{"formula": "monoclinic hafnium(IV) oxide", "sg": "P21/c, #14", "case": "sulfur-oxygen pair (S_{O}–O_{i})", "xc": "PBE0", "remark": "S_O–O_i(0) has rearranged away from the named sites", "complex binding energy (S_{O}[0] + O_{i}[0] → (S_{O}–O_{i})[0], isolated defects minus complex) [eV]": 1.99}